r²SCAN with the gap of HSE06, with independent particles predicts that CaAuTiNbO6 [R3] has an imaginary part of the film's refractive index at 633 nm of 0.00 and a Re(ñ) of the film at 633 nm of 2.49.

r²SCAN with the gap of HSE06, with independent particles predicts that PbTi2SnO6 [R3m] has an imaginary part of the film's refractive index at 633 nm of 0.00 and a Re(ñ) of the film at 633 nm of 2.61.

r²SCAN with the gap of HSE06, with independent particles gives Zn2BeTe3 [Cmc21] an imaginary part of the film's refractive index at 633 nm of 0.00 and a Re(ñ) of the film at 633 nm of 2.85.

r²SCAN with the gap of HSE06, with independent particles gives YBi7Mo4O24 [P1] an imaginary part of the film's refractive index at 633 nm of 0.00 and a Re(ñ) of the film at 633 nm of 2.44.